DFT results

crystal & space group & functional & transverse sound velocity vt of the polycrystalline aggregate [km/s] & θD from the mean sound velocity [K] \\
\hline
SbAsTa2O8 & P1 & MACE-MPA-0 (machine-learned potential) & 2.540 & 350.6 \\